Computed values

Task: estimate the HSE06-D3(BJ)//r2SCAN+rVV10 result for the reaction O-H* + Hf(NMe2)4 → O-Hf(NMe2)3* + HNMe2 (Hf(NMe2)4 = tetrakis(dimethylamido)hafnium) at a full inhibitor layer of (dimethylamino)trimethylsilane (bound by SiMe3(NMe2) + H* → SiC3H9* + C2H7N; 2.7 per nm²) on amorphous WO3 with an OH density of 4.1 nm⁻², as a model of native W oxide (cell footprint 1.46 nm²) (remark: not checked against measurements; a surface atom is drawn up, over an unknown barrier; one patch of a glass that a learned potential made).
Answer: adsorbed-product state energy with respect to the isolated reactants 0.07 eV and overall reaction energy, separated reactants to separated products 1.06 eV

Task: estimate the ωB97M-V//ωB97X-D3(BJ) result for the gas-phase dissociation RhCp(CO)(NMe3) → RhCp(NMe3) + CO (remark: not checked against measurements).
Answer: D_0 2.01 eV